Simulation summary

r²SCAN run on amorphous InGaZnO4 (a-InGaZnO4), O atom (bonded to 1 In, 1 Ga and 1 Zn; 3.93 Å from the defect) at an O vacancy (charge +2; the missing O was bonded to 1 In and 2 Ga; nearest metals In at 2.1 Å, Ga at 2.6 Å, Ga at 2.7 Å, Ga at 2.8 Å and Zn at 3.0 Å) (remark: such values missed their lab check; a learned potential made the glass; includes a lasting rearrangement of the glass; the sign means little, as η is near 1) finished: ¹⁷O quadrupolar coupling constant C_Q = -4.32 MHz, EFG asymmetry parameter η = 0.99